DFT results

| compound | system | theory | remark | result |
|---|---|---|---|---|
| gas-phase reaction ScCl2I → ScCl2 + I | - | r2SCAN-D4//PBE0-D3(BJ) | not checked against measurements | BDE at 298 K 354.2 kJ mol⁻¹ |
| gas-phase reaction IrCp(C4H6) → Ir(C4H6) + Cp | C4H6: butadiene | PBE0-D3(BJ) | not checked against measurements | BDE at 298 K 522.0 kJ mol⁻¹; ΔS(298 K, 1 bar) for the reaction 222 J/(mol K) |
| the gas-phase reaction LaCl2(OMe) → LaCl2 + OMe | - | ωB97M-V//PBE0-D3(BJ) | not checked against measurements | BDE at 298 K 492.2 kJ mol⁻¹; Gibbs free energy of reaction at 298 K and 1 bar 450 kJ mol⁻¹; Gibbs free energy of reaction at 500 K and 1 bar 418 kJ mol⁻¹; Gibbs free energy of reaction at 700 K and 1 bar 387 kJ mol⁻¹ |
| the gas-phase reaction AgCl(PMe3) → AgCl + PMe3 | - | ωB97M(2)//PBE0-D3(BJ) | not checked against measurements | BDE at 298 K 184.2 kJ mol⁻¹ |
| gas-phase reaction Cr(OAc)3 → Cr(OAc)2 + OAc | - | ωB97M(2)//PBE0-D3(BJ) | not checked against measurements | BDE at 298 K 361.5 kJ mol⁻¹ |
| gas-phase reaction BH2(nPr) → BH2 + nPr | - | PBE0-D3(BJ) | not checked against measurements | BDE at 298 K 419.7 kJ mol⁻¹; ΔS(298 K, 1 bar) for the reaction 167 J/(mol K) |
| gas-phase reaction AuMe3(NCMe) → AuMe3 + MeCN | NCMe: acetonitrile | ωB97M(2)//PBE0-D3(BJ) | this method missed its lab check | BDE at 298 K 89.7 kJ mol⁻¹ |
| gas-phase reaction Cu(hfac)2(NCMe) → Cu(hfac)2 + MeCN | NCMe: acetonitrile, hfac: hexafluoroacetylacetonato | ωB97M-V//PBE0-D3(BJ) | this method missed its lab check | BDE at 298 K 44.7 kJ mol⁻¹; Gibbs free energy of reaction at 298 K and 1 bar 5 kJ mol⁻¹; Gibbs free energy of reaction at 500 K and 1 bar -25 kJ mol⁻¹; Gibbs free energy of reaction at 700 K and 1 bar -56 kJ mol⁻¹ |
| gas-phase reaction GaCl3(PH3) → GaCl3 + PH3 | - | ωB97M(2)//PBE0-D3(BJ) | this method missed its lab check | BDE at 298 K 65.5 kJ mol⁻¹ |
| gas-phase reaction GeMe3(CF3) → GeMe2(CF3) + Me | - | ωB97M(2)//PBE0-D3(BJ) | - | BDE at 298 K 349.2 kJ mol⁻¹ |
| gas-phase reaction TeMe2 → TeMe + Me | - | CCSD(T)//PBE0-D3(BJ) | spin-orbit coupling is treated only roughly | BDE at 298 K 219.6 kJ mol⁻¹ |
| gas-phase reaction Ru(CO)4(SMe2) → Ru(CO)4 + Me2S | - | ωB97M-V//PBE0-D3(BJ) | this method missed its lab check | BDE at 298 K 105.8 kJ mol⁻¹; Gibbs free energy of reaction at 298 K and 1 bar 55 kJ mol⁻¹; Gibbs free energy of reaction at 500 K and 1 bar 18 kJ mol⁻¹; Gibbs free energy of reaction at 700 K and 1 bar -18 kJ mol⁻¹ |